interstitial O near the interface of amorphous HfO2 on amorphous InGa3Zn2O8, 1.0 Å into the amorphous InGa3Zn2O8 from interface 2, bonded to 1 Hf + 1 In + 2 O at charge +2, bonded to 2 Hf + 1 In at charge -2, Fermi level at the VBM of amorphous InGa3Zn2O8, against O2 molecules by r2SCAN (remark: one site in one model; the defect moves or rebonds away from this site; not converged with the cell's size; not checked against measurements) -> E^f (q = -2) 2.81 eV
hydrolysis of the Si–C bond of Si(OH)3-CH3 (a low-k organosilicate cluster model) in aqueous solution, 6 further explicit waters, in pure water, dissociative path by LC-ωPBE-D3(BJ)/SMD//B3LYP-D4 (remark: this method missed its lab check; the change with temperature is unreliable) -> common logarithm of the transition-state theory (TST) rate per bond per second in pure water at 80 °C -17.6, common logarithm of the transition-state theory (TST) rate per bond per second in pure water at 160 °C -13.7
4H-SiC [P63mc], Nb on Si's site, in its lowest form at each charge by r2SCAN (remark: not checked against measurements) -> minimum principal component of the elastic dipole tensor for q = 0 (positive = expansive) 7.0 eV, second-largest principal component of the elastic dipole tensor for charge state 0 (positive if the defect expands the lattice) 13.0 eV, P_1 in the 0 charge state (elastic dipole principal values ordered P_1 ≥ P_2 ≥ P_3, positive for dilatation of the crystal) 16.7 eV
layered hexagonal Zn0.67Mg0.33O doped with 8.33 cat% Ca, held flat, stress-free, one quasi-random Zn28Mg16Ca4O48 cell by PBEsol (remark: not checked against measurements) -> total energy difference with respect to the wurtzite phase 40.8 meV per formula unit
free-standing 6-cation-layer (01-11) slab of hexagonal P-3m1 La2O3, indexed on a 3.9 × 3.9 × 6.1 Å cell, at +2% biaxial strain, bare by r2SCAN+rVV10 (remark: not checked against measurements) -> longitudinal in-plane stress along the cell's 4.01 Å side in an equally strained bulk crystal (tension taken as positive) 1.85 GPa, transverse in-plane stress in an equally strained bulk crystal (⊥ to the cell's 4.01 Å side, tension taken as positive) 2.12 GPa, magnitude of σ_xy in the identically strained bulk (x along the 4.01 Å cell edge, y in-plane) 0.03 GPa, surface stress f along the 4.01 Å cell axis (f > 0 for tension) 2.22 N/m, surface stress in the in-plane direction orthogonal to the 4.01 Å edge of the surface cell (positive values tensile) 1.09 N/m, magnitude of the surface shear stress along the 4.01 Å cell edge 0.02 N/m
ferroelectric LiNbO3 [R3c], Pd on Nb's site by r2SCAN (remark: this charge state isn't settled) -> Bader charge on Pd for defect charge state q = +7 1.51 e, Bader charge on Pd for defect charge state q = +6 1.51 e, Bader charge on Pd for defect charge state q = +5 1.52 e, Bader charge on Pd for defect charge state q = +4 1.53 e
the gas-phase oxidative addition MoBr4 + CH3CH2I → Mo(C2H5)Br4I by PBE0-D3(BJ)//ωB97X-D3(BJ) (ωB97X-V for some structures) (remark: the same calculation in ωB97M-V missed its lab check on activation energies; spin-contaminated; backside and radical paths weren't searched) -> H(TS) − H(separated reactants) at 298 K on the singlet (S = 0) surface 143.0 kJ mol⁻¹
one Ru atom on free-standing monolayer 1T-SnS2 with one S vacancy in the upper face by rev-vdW-DF2 on r2SCAN+rVV10 geometries (remark: the same calculation in r2SCAN+rVV10 missed its lab check; a lower state that displaces an atom of the sheet isn't counted) -> binding strength at the deepest site, measured from the isolated atom (positive if bound) 6.80 eV, energy of the lowest-energy site referenced to the adatom on the pristine sheet -1.22 eV
clean (2×2)-reconstructed GaN(0001) with gallium adatoms, reaction NH2N(CH3)2(g) → NH2* + N(CH3)2* (dissociative adsorption; NH2 goes to the Ga rest atom and N(CH3)2 to the Ga adatom) at an adatom and the nearest rest atom (bare Ga and bare Ga), 1.05 nm² cell by HSE06-D3(BJ)//r2SCAN+rVV10 (remark: not checked against measurements) -> E_ads of the unreacted molecule (negative = bound) -1.66 eV, reaction energy with the separated reactants as the zero of energy, to the product -3.59 eV
bixbyite In2O3, pair made of a Mo-for-In substitution and interstitial H, on the In site with 6 O neighbours at a mean 2.19 Å, net spin 1 μB at charge +3 and 2 μB at charge +2 by DD-r2SCAN (remark: a lower electronic state was found; the pair isn't bound at some charges; such values missed their lab check) -> Franck–Condon relaxation energy in charge state +3 after a vertical transition from charge state +2 1.08 eV, Huang–Rhys factor on the q = +3 potential energy surface, starting from the q = +2 structure 22, effective phonon energy ħΩ in charge state +3, along the +3/+2 configuration coordinate 45 meV, Franck–Condon relaxation energy in charge state +2 after a vertical transition from charge state +3 1.16 eV, Huang–Rhys factor on the q = +2 potential energy surface, starting from the q = +3 structure 25, effective phonon energy ħΩ in charge state +2, along the +3/+2 configuration coordinate 42 meV
(100)-oriented LiF surface, ligand transfer F* + SiCl2(CH3)2 → Cl* + SiFCl(CH3)2, which hands Cl to a top Li atom (originally bonded to 5 F), 1.18 nm² cell by r2SCAN+rVV10 (remark: this method missed its lab check on barriers; a lower path may exist) -> intrinsic activation energy (relative to the adsorbed reactant) 0.91 eV, saddle-point energy relative to the separated reactants 0.51 eV, activation energy of the reverse reaction, measured from an intermediate 0.27 eV
amorphous gallium-zinc oxide (1:1 Ga:Zn), Ga atom (bonded to 4 O; 3.52 Å from the defect) at an O vacancy (charge +2; the missing O was bonded to 2 Ga and 1 Zn; nearest metals Zn at 2.5 Å, Ga at 2.9 Å, Ga at 2.9 Å, Zn at 2.9 Å and Ga at 3.1 Å) by HSE06 on r2SCAN geometries (remark: such values missed their lab check; a learned potential made the glass; includes a lasting rearrangement of the glass) -> NQCC C_Q for Ga-71 24.7 MHz